Relaxed structures from a DFT study of As on Ga's site near the interface of HfO2 on GaAs(110)

They can include metastable forms and reference structures, such as a clean host or a free molecule. Learned potentials proposed many of the starting structures, and made any amorphous part.

A periodic cell (As49Ga47H4Hf39O78, charge -1, net moment 1 μB), relaxed in HSE06:
217
Lattice="11.3358 0 0 0 12.0234 0 -0.0142 0.5917 27.5038" pbc="T T T"
Ga 8.223 2.273 0.121
As 1.236 0.1 0.299
As 6.913 4.38 0.284
Ga 2.805 2.05 0.416
As 1.301 4.051 0.421
Ga 8.709 10.376 0.486
Ga 8.52 6.174 0.637
As 7.345 8.323 0.644
Ga 2.661 10.153 0.574
As 1.282 8.084 0.72
Ga 2.623 6.033 0.793
Ga 5.833 0.196 2.174
As 9.821 2.183 2.192
Ga 0.011 0.227 2.412
As 4.276 2.119 2.386
Ga 5.632 4.168 2.393
As 4.314 10.249 2.359
Ga 11.301 4.101 2.473
As 4.309 6.21 2.497
Ga 5.687 8.241 2.484
As 9.987 10.227 2.542
As 9.978 6.172 2.556
Ga 0.016 8.208 2.812
As 7.061 0.185 4.324
Ga 8.513 2.159 4.296
As 1.462 0.197 4.403
Ga 2.911 2.167 4.425
As 7.05 4.131 4.394
As 1.494 4.184 4.387
Ga 8.432 6.14 4.443
Ga 2.827 10.141 4.366
Ga 8.468 10.229 4.441
Ga 2.802 6.308 4.464
As 7.087 8.197 4.484
As 1.368 8.239 4.793
As 9.929 2.174 6.332
Ga 0.051 0.207 6.416
Ga 5.685 0.175 6.364
Ga 0.052 4.144 6.363
Ga 5.674 4.169 6.44
As 9.826 6.022 6.427
As 4.277 6.18 6.45
As 4.255 10.215 6.392
As 9.849 10.343 6.449
As 4.264 2.167 6.46
Ga 5.661 8.207 6.482
As 10.71 8.18 7.367
Ga 8.501 2.181 8.348
As 7.079 0.18 8.383
As 1.455 4.193 8.377
Ga 2.879 10.246 8.426
Ga 2.838 2.167 8.464
As 7.05 4.154 8.473
Ga 2.908 6.167 8.481
Ga 8.48 6.151 8.461
As 7.097 8.2 8.467
Ga 8.521 10.211 8.498
As 1.406 12.204 8.483
As 1.564 8.192 8.61
As 9.978 2.204 10.326
Ga 0.061 4.203 10.367
As 9.94 6.179 10.445
Ga 5.644 8.233 10.442
Ga 5.66 12.21 10.362
As 4.205 2.153 10.505
Ga 5.614 4.153 10.466
As 4.267 6.197 10.537
As 10.006 10.15 10.499
As 4.207 10.228 10.48
Ga 0.015 12.203 10.54
Ga 0.095 8.141 10.56
As 7.296 12.188 12.206
Ga 8.51 2.28 12.252
As 1.518 4.175 12.341
As 7.038 4.189 12.45
Ga 8.395 6.213 12.35
As 7.029 8.23 12.448
Ga 8.584 10.118 12.486
Ga 2.742 10.208 12.501
Ga 2.889 2.128 12.6
As 1.462 8.114 12.623
As 1.355 12.225 12.649
Ga 2.975 6.144 12.664
Ga 5.693 12.103 13.93
As 10.023 2.343 14.213
Ga 11.325 4.509 14.161
As 9.667 6.25 14.416
Ga 11.185 8.202 14.448
As 4.173 10.238 14.412
Ga 5.703 4.158 14.532
Ga 5.661 8.248 14.506
As 4.354 2.057 14.565
Ga 11.122 12.226 14.632
As 9.785 10.194 14.693
As 4.311 6.181 14.766
H 8.965 2.399 15.295
O 1.151 5.059 15.45
O 6.483 11.7 15.609
H 6.615 8.471 15.728
O 7.022 4.128 15.974
O 0.403 8.026 16.345
O 0.083 0.735 16.522
Hf 4.372 11.951 16.614
Hf 8.328 5.617 16.738
Hf 1.571 6.267 16.835
O 8.658 7.904 17.222
O 9.065 3.824 17.314
Hf 10.234 9.078 17.338
O 6.536 6.306 17.44
Hf 7.227 11.617 17.394
O 3.082 1.212 17.47
O 5.86 1.203 17.481
O 2.739 10.776 17.484
Hf 10.392 2.338 17.644
Hf 6.926 2.873 17.633
O 3.241 7.504 17.638
O 8.534 1.319 17.708
O 2.897 4.931 17.715
O 5.371 10.526 17.772
O 8.976 10.67 17.826
O 5.096 3.793 17.866
Hf 4.64 5.955 18.009
O 0.252 5.562 18.073
Hf 1.302 12.213 18.064
O 1.082 2.48 18.209
Hf 3.212 3.037 18.39
Hf 3.706 9.315 18.477
O 8.723 5.961 18.741
O 0.065 10.439 18.678
Hf 7.424 7.574 18.929
O 10.82 0.954 19.135
O 10.625 7.96 19.068
O 5.279 7.761 19.231
O 7.255 11.799 19.498
Hf 9.327 11.721 19.602
O 7.158 3.231 19.669
O 10.42 3.477 19.682
Hf 10.549 5.953 19.653
O 2.155 9.094 19.866
O 7.673 9.281 19.879
O 1.939 0.695 19.988
O 4.344 2.157 20.048
O 4.918 5.241 19.988
O 2.255 3.763 20.055
O 4.215 10.366 20.217
Hf 0.722 2.427 20.436
Hf 0.163 9.177 20.378
Hf 6.282 10.487 20.658
O 7.25 6.827 20.83
Hf 8.78 3.408 20.935
O 8.938 1.266 20.978
Hf 5.529 3.466 20.977
O 0.671 6.388 21.053
O 10.123 10.615 21.085
Hf 3.495 0.605 21.248
O 9.402 5.299 21.233
Hf 5.262 6.811 21.258
O 3.292 7.075 21.45
Hf 2.268 5.172 21.569
O 5.423 12.112 21.619
O 10.057 8.06 21.687
Hf 3.124 9.171 21.745
O 5.287 8.833 21.884
O 0.164 1.297 22.083
O 0.9 3.701 22.114
O 7.219 4.339 22.122
O 1.143 8.925 22.23
O 4.109 4.284 22.251
O 7.529 10.856 22.346
O 2.895 1.877 22.59
Hf 8.171 6.268 22.589
O 3.053 11.07 22.558
O 5.927 2.322 22.715
Hf 9.199 9.584 22.748
Hf 9.672 0.906 22.871
O 9.319 2.997 22.856
Hf 0.199 7.257 23.07
O 5.877 6.515 23.18
O 7.743 8.275 23.339
O 1.781 5.903 23.384
Hf 6.258 12.279 23.411
O 9.985 6.067 23.623
Hf 0.953 2.419 23.745
O 10.028 11.153 23.797
Hf 5.8 8.652 23.917
O 7.913 1.144 24.042
Hf 4.228 3.043 23.971
Hf 7.606 3.189 24.021
O 3.531 8.851 23.95
O 10.26 8.61 24.183
O 5.541 10.608 24.302
O 4.59 0.953 24.485
O 7.812 5.328 24.483
O 10.721 1.451 24.609
Hf 3.414 11.376 24.554
O 1.722 12.442 24.662
O 2.424 3.227 24.829
O 4.013 5.039 24.795
O 0.184 4.234 24.887
O 5.925 3.537 25.017
Hf 5.821 5.683 25.209
O 0.883 7.287 25.165
Hf 2.034 5.258 25.291
O 0.96 9.881 25.33
Hf 9.822 5.097 25.382
Hf 11.31 11.674 25.403
O 5.691 7.622 25.56
Hf 2.544 8.545 25.688
O 8.822 3.383 25.782
Hf 10.734 8.582 26.095
O 3.419 10.323 26.306
O 3.111 6.77 26.411
O 9.741 6.793 26.561
O 10.012 10.437 26.587
H 3.862 2.619 26.77
H 6.438 8.875 26.948
As 7.052 0.708 27.492

A periodic cell (As49Ga47H4Hf39O78, charge -2), relaxed in HSE06:
217
Lattice="11.3358 0 0 0 12.0234 0 -0.0142 0.5917 27.5038" pbc="T T T"
Ga 8.267 2.273 0.118
As 1.226 0.085 0.308
As 6.946 4.359 0.262
Ga 2.767 2.053 0.421
As 1.271 4.063 0.416
Ga 8.706 10.371 0.467
Ga 8.509 6.189 0.627
Ga 2.63 10.106 0.592
As 1.208 8.078 0.654
As 7.323 8.332 0.659
Ga 2.579 6.072 0.794
Ga 5.834 0.217 2.121
As 9.825 2.188 2.224
Ga 5.643 4.138 2.345
Ga 0.007 0.22 2.421
As 4.249 2.117 2.383
As 4.335 10.306 2.351
Ga 11.3 4.115 2.481
As 4.329 6.149 2.477
Ga 5.634 8.239 2.498
As 9.923 6.145 2.576
As 9.914 10.277 2.569
Ga 10.918 8.224 3.388
As 1.986 8.234 3.63
As 6.987 0.236 4.327
Ga 8.49 2.166 4.319
As 1.431 0.218 4.443
Ga 2.898 2.18 4.449
As 6.992 4.106 4.403
As 1.463 4.189 4.428
Ga 2.913 10.275 4.433
Ga 8.367 6.096 4.463
Ga 2.892 6.211 4.516
As 7.07 8.201 4.477
Ga 8.379 10.298 4.463
As 11.102 8.19 5.84
As 9.926 2.185 6.348
Ga 5.66 0.182 6.395
Ga 0.011 4.212 6.409
As 9.794 6.156 6.439
As 9.812 10.225 6.447
Ga 0.004 0.159 6.459
As 4.244 2.176 6.498
Ga 5.65 4.18 6.467
As 4.26 6.195 6.549
Ga 5.653 8.213 6.467
As 4.239 10.218 6.491
Ga 8.517 2.185 8.366
As 1.458 4.229 8.396
As 7.125 12.183 8.375
Ga 2.798 2.171 8.479
As 7.089 4.179 8.466
Ga 8.493 6.207 8.51
As 1.338 8.185 8.464
As 7.069 8.208 8.49
Ga 2.789 10.123 8.507
Ga 8.544 10.166 8.546
As 1.405 12.175 8.5
Ga 2.822 6.292 8.566
As 9.983 2.209 10.348
Ga 0.057 4.216 10.37
Ga 5.679 12.197 10.35
As 4.226 2.156 10.487
Ga 5.628 4.171 10.454
As 9.954 6.206 10.48
Ga 0.162 8.144 10.548
Ga 5.638 8.239 10.482
As 10.023 10.134 10.537
As 4.209 10.232 10.496
Ga 0.015 12.202 10.541
As 4.271 6.201 10.56
As 7.297 12.187 12.213
Ga 8.509 2.28 12.264
As 1.528 4.176 12.342
Ga 8.397 6.215 12.366
As 7.038 4.19 12.452
As 7.033 8.231 12.477
Ga 8.585 10.117 12.503
Ga 2.752 10.21 12.512
Ga 2.908 2.13 12.588
As 1.477 8.112 12.638
As 1.366 12.228 12.649
Ga 2.989 6.144 12.682
Ga 5.695 12.101 13.937
As 10.03 2.343 14.219
Ga 0.003 4.504 14.164
As 9.68 6.246 14.423
As 4.173 10.239 14.428
Ga 5.709 4.154 14.537
Ga 5.66 8.25 14.53
Ga 11.198 8.2 14.452
As 4.355 2.057 14.567
Ga 11.137 12.229 14.633
As 9.802 10.196 14.696
As 4.32 6.176 14.788
H 8.982 2.396 15.31
O 1.164 5.058 15.451
O 6.496 11.699 15.609
H 6.607 8.481 15.756
O 7.032 4.122 15.97
O 0.407 8.024 16.35
O 0.088 0.732 16.52
Hf 4.374 11.946 16.62
Hf 8.334 5.616 16.742
Hf 1.569 6.264 16.844
O 8.66 7.902 17.221
O 9.067 3.821 17.317
Hf 10.236 9.077 17.34
O 6.539 6.3 17.436
Hf 7.229 11.614 17.398
O 3.08 1.208 17.465
O 5.86 1.201 17.48
O 2.743 10.772 17.488
Hf 6.928 2.871 17.631
O 3.236 7.499 17.639
O 8.532 1.318 17.704
Hf 10.394 2.336 17.65
O 2.893 4.93 17.725
O 5.374 10.525 17.77
O 8.979 10.669 17.826
O 5.094 3.79 17.851
Hf 4.641 5.951 18.003
O 0.239 5.553 18.066
Hf 1.302 12.206 18.064
O 1.082 2.476 18.206
Hf 3.215 3.03 18.389
Hf 3.707 9.308 18.486
O 8.722 5.96 18.741
O 0.071 10.431 18.671
Hf 7.42 7.571 18.929
O 10.82 0.944 19.132
O 10.63 7.956 19.062
O 5.28 7.757 19.221
O 7.254 11.795 19.499
Hf 9.325 11.716 19.61
O 7.16 3.23 19.662
O 10.42 3.468 19.677
Hf 10.548 5.953 19.655
O 2.159 9.092 19.864
O 7.677 9.28 19.87
O 1.943 0.692 19.981
O 4.352 2.153 20.036
O 4.926 5.238 19.977
O 2.26 3.751 20.052
O 4.223 10.356 20.218
Hf 0.724 2.42 20.438
Hf 0.169 9.169 20.377
Hf 6.287 10.48 20.667
O 7.249 6.824 20.826
Hf 8.78 3.406 20.934
O 8.938 1.262 20.971
Hf 5.532 3.461 20.976
O 0.679 6.383 21.035
O 10.129 10.608 21.081
Hf 3.495 0.604 21.247
O 9.403 5.297 21.229
Hf 5.262 6.8 21.263
O 3.295 7.071 21.442
Hf 2.27 5.166 21.561
O 5.42 12.103 21.622
O 10.056 8.051 21.674
Hf 3.13 9.17 21.761
O 5.296 8.823 21.878
O 0.163 1.29 22.077
O 0.894 3.698 22.103
O 7.221 4.337 22.118
O 4.115 4.284 22.239
O 1.146 8.912 22.218
O 7.534 10.858 22.339
O 3.031 11.076 22.54
O 2.891 1.888 22.571
Hf 8.169 6.271 22.592
O 5.924 2.318 22.704
O 9.319 2.993 22.846
Hf 9.201 9.57 22.751
Hf 9.669 0.899 22.87
Hf 0.203 7.252 23.067
O 5.877 6.506 23.179
O 7.735 8.273 23.333
O 1.788 5.888 23.368
Hf 6.252 12.276 23.416
O 9.983 6.061 23.616
Hf 0.952 2.417 23.744
O 10.015 11.151 23.794
Hf 5.774 8.65 23.927
O 3.541 8.885 23.944
O 7.911 1.145 24.037
Hf 4.228 3.032 23.963
Hf 7.616 3.189 24.024
O 10.277 8.606 24.163
O 5.556 10.606 24.31
O 4.572 0.937 24.465
O 7.813 5.326 24.483
O 10.718 1.448 24.596
Hf 3.39 11.345 24.554
O 1.729 12.466 24.659
O 2.427 3.225 24.821
O 4.021 5.026 24.778
O 0.188 4.23 24.873
O 5.929 3.522 25.011
O 0.882 7.269 25.129
Hf 5.822 5.672 25.21
O 0.972 9.911 25.246
Hf 2.041 5.26 25.282
Hf 9.835 5.102 25.384
Hf 11.316 11.667 25.393
O 5.7 7.609 25.564
Hf 2.511 8.538 25.747
O 8.845 3.381 25.762
Hf 10.752 8.58 26.099
O 3.426 10.328 26.309
O 3.116 6.741 26.391
O 9.737 6.803 26.561
O 10.019 10.443 26.582
H 3.834 2.633 26.783
H 6.431 8.884 26.952
As 7.079 0.732 27.466

A periodic cell (As49Ga47H4Hf39O78), relaxed in HSE06:
217
Lattice="11.3358 0 0 0 12.0234 0 -0.0142 0.5917 27.5038" pbc="T T T"
Ga 8.221 2.271 0.107
As 1.259 0.105 0.302
As 6.922 4.379 0.287
Ga 2.841 2.047 0.428
As 1.338 4.041 0.435
Ga 8.721 10.371 0.481
Ga 8.534 6.167 0.634
As 7.361 8.317 0.641
Ga 2.674 10.151 0.566
As 1.301 8.081 0.72
Ga 2.643 6.033 0.789
Ga 5.865 0.182 2.187
As 9.829 2.182 2.183
Ga 0.022 0.231 2.404
As 4.324 2.12 2.405
Ga 5.67 4.182 2.406
As 4.328 10.247 2.354
Ga 11.315 4.093 2.462
As 4.33 6.211 2.494
Ga 5.702 8.241 2.47
As 10.008 10.223 2.539
As 10.002 6.173 2.553
Ga 0.04 8.207 2.797
As 7.103 0.169 4.346
Ga 8.532 2.161 4.285
Ga 2.836 10.135 4.349
As 1.477 0.195 4.396
Ga 2.929 2.167 4.419
As 1.512 4.184 4.376
As 7.097 4.154 4.419
Ga 8.472 6.183 4.442
Ga 2.814 6.312 4.444
Ga 8.5 10.197 4.438
As 7.088 8.2 4.487
As 1.379 8.236 4.785
As 9.933 2.178 6.33
Ga 0.092 0.212 6.419
Ga 5.688 0.173 6.353
Ga 0.102 4.139 6.365
Ga 5.678 4.172 6.43
As 4.279 6.182 6.435
As 4.256 10.213 6.379
As 4.275 2.168 6.456
As 9.896 6.093 6.463
Ga 5.662 8.207 6.484
As 9.908 10.269 6.48
As 10.564 8.176 7.581
As 7.071 0.198 8.375
Ga 8.513 2.185 8.353
As 1.457 4.171 8.391
Ga 2.887 6.147 8.443
Ga 2.851 10.256 8.386
As 1.404 0.192 8.495
Ga 2.86 2.16 8.464
As 7.044 4.146 8.464
Ga 8.457 6.136 8.487
As 1.482 8.182 8.545
As 7.093 8.205 8.469
Ga 8.492 10.24 8.521
As 9.971 2.203 10.331
Ga 0.056 4.197 10.379
Ga 5.636 8.234 10.444
Ga 5.643 12.193 10.354
As 4.21 2.15 10.504
Ga 5.596 4.169 10.456
As 4.235 6.217 10.512
As 9.932 6.171 10.46
As 4.171 10.207 10.453
As 9.996 10.156 10.511
Ga 0.083 8.139 10.601
Ga 0.01 12.206 10.556
Ga 8.483 2.282 12.244
As 7.275 12.182 12.195
As 1.515 4.173 12.342
As 7.014 4.197 12.44
Ga 8.376 6.214 12.361
As 7.016 8.232 12.447
Ga 8.568 10.121 12.499
Ga 2.734 10.219 12.503
Ga 2.889 2.13 12.603
As 1.467 8.117 12.629
Ga 2.969 6.139 12.66
As 1.349 12.232 12.654
Ga 5.685 12.106 13.934
As 10.001 2.346 14.197
Ga 11.315 4.506 14.159
As 9.66 6.249 14.41
Ga 11.169 8.202 14.445
As 4.167 10.24 14.406
Ga 5.691 4.162 14.538
Ga 5.646 8.247 14.505
As 4.347 2.06 14.564
Ga 11.106 12.237 14.64
As 9.777 10.198 14.686
As 4.296 6.184 14.753
H 8.952 2.411 15.287
O 1.143 5.064 15.44
O 6.478 11.698 15.605
H 6.611 8.465 15.718
O 7.014 4.132 15.967
O 0.394 8.03 16.33
O 0.074 0.743 16.516
Hf 4.366 11.95 16.62
Hf 8.32 5.624 16.741
Hf 1.565 6.266 16.832
O 8.652 7.902 17.218
O 9.056 3.827 17.31
Hf 10.229 9.076 17.343
O 6.526 6.308 17.439
Hf 7.225 11.62 17.392
O 3.075 1.213 17.466
O 5.853 1.205 17.476
O 2.734 10.777 17.484
Hf 6.92 2.875 17.631
O 3.235 7.502 17.634
O 8.526 1.323 17.701
Hf 10.384 2.344 17.654
O 2.891 4.931 17.707
O 5.366 10.526 17.769
O 8.973 10.671 17.819
O 5.09 3.795 17.866
Hf 4.635 5.953 18.019
O 0.242 5.563 18.064
Hf 1.294 12.216 18.063
O 1.076 2.478 18.209
Hf 3.205 3.037 18.389
Hf 3.7 9.313 18.478
O 8.716 5.963 18.741
O 0.059 10.438 18.678
Hf 7.417 7.576 18.931
O 10.813 0.952 19.134
O 10.622 7.959 19.066
O 5.273 7.762 19.233
O 7.252 11.799 19.494
Hf 9.323 11.716 19.605
O 7.154 3.23 19.666
O 10.415 3.475 19.678
Hf 10.545 5.952 19.651
O 2.152 9.093 19.866
O 7.673 9.284 19.875
O 1.935 0.695 19.986
O 4.338 2.157 20.046
O 4.912 5.242 19.989
O 2.248 3.765 20.052
O 4.211 10.367 20.217
Hf 0.718 2.425 20.439
Hf 0.161 9.175 20.379
Hf 6.279 10.487 20.657
O 7.246 6.829 20.83
Hf 8.775 3.406 20.935
O 8.937 1.264 20.98
Hf 5.525 3.465 20.974
O 0.667 6.387 21.05
O 10.122 10.613 21.087
Hf 3.492 0.603 21.246
O 9.4 5.298 21.23
Hf 5.258 6.81 21.262
O 3.289 7.076 21.451
Hf 2.265 5.17 21.568
O 5.422 12.115 21.615
O 10.056 8.06 21.688
Hf 3.123 9.171 21.745
O 5.287 8.833 21.882
O 0.163 1.296 22.087
O 0.901 3.699 22.117
O 7.216 4.34 22.12
O 4.107 4.282 22.249
O 1.141 8.926 22.231
O 7.528 10.855 22.344
O 2.895 1.874 22.593
Hf 8.171 6.268 22.586
O 3.055 11.069 22.559
O 5.928 2.324 22.715
Hf 9.199 9.584 22.749
Hf 9.671 0.908 22.874
O 9.316 2.999 22.857
Hf 0.199 7.256 23.067
O 5.875 6.516 23.183
O 7.744 8.274 23.338
O 1.778 5.901 23.383
Hf 6.259 12.279 23.407
O 9.985 6.066 23.62
Hf 0.957 2.415 23.747
O 10.03 11.153 23.8
Hf 5.804 8.655 23.916
O 3.534 8.847 23.946
O 7.911 1.145 24.045
Hf 4.227 3.043 23.97
Hf 7.598 3.189 24.015
O 10.259 8.608 24.186
O 5.541 10.61 24.301
O 4.594 0.955 24.487
O 7.81 5.327 24.482
O 10.723 1.451 24.613
Hf 3.419 11.38 24.553
O 1.724 12.441 24.665
O 2.426 3.224 24.838
O 4.01 5.041 24.787
O 0.185 4.236 24.897
O 5.923 3.541 25.02
Hf 5.817 5.687 25.201
O 0.888 7.287 25.167
Hf 2.034 5.256 25.288
O 0.964 9.878 25.335
Hf 9.819 5.095 25.376
Hf 11.312 11.674 25.4
O 5.694 7.627 25.561
Hf 2.553 8.544 25.678
O 8.819 3.381 25.784
Hf 10.742 8.579 26.091
O 3.425 10.321 26.304
O 3.118 6.769 26.409
O 9.752 6.785 26.566
O 10.022 10.437 26.596
H 3.896 2.614 26.783
H 6.452 8.859 26.946
As 7.061 0.7 27.5
